When Ca3USc2As6 (space group C2/m, No. 12) is calculated with r²SCAN, the conduction-band effective mass is 15.00 m_0. We ran r2SCAN+U+rVV10 on LiMn2I6 (space group P-31m, No. 162) and found that its J_s is 0.35 T and its DOS spin polarization at E_F is 100 %. We ran r²SCAN on Nb2CuAs (space group P21/m, No. 11) and found that its atomic volume is 15.7 Å³/atom. We ran r²SCAN on LaMn6Sn4Ge2 (space group P6/mmm, No. 191) and found that its μ_La is -0.12 μB, its μ_Mn is 3.77 μB and its μ_Ge is -0.17 μB. When HfZrSi2 (space group Pmn21, No. 31) is calculated with r²SCAN, the reflectivity at 450 nm is 43 %, the reflectivity at 550 nm is 48 %, the reflectivity at 633 nm is 53 % and the reflectivity at 650 nm is 53 %. We ran r2SCAN shifted to the HSE06 gap on BiCd2O2(PO4) (space group Cmc21, No. 36) and found that its optical absorption edge at 1 μm⁻¹ (direct transitions only) is 4.21 eV, its computed absorption onset relative to the band gap is 0.03 eV, its optical absorption edge at 10 μm⁻¹ (direct transitions only) is 5.31 eV, its optical absorption coefficient for vertical transitions at a wavelength of 589 nm is 0.00 per μm and its ideal solar conversion efficiency of a 0.5 micron thick PV cell without phonon-assisted absorption is 0.0 %. When Hg2I3Cl (space group Pmm2, No. 25) is calculated with r²SCAN, the r2SCAN E_g w/o SOC is 1.29 eV. We ran r²SCAN on Zr6RhBi (space group Pm-3) and found that its average QTAIM atomic volume of Zr is 18.7 Å³, its average QTAIM atomic volume of Rh is 28.7 Å³ and its average QTAIM atomic volume of Bi is 30.3 Å³.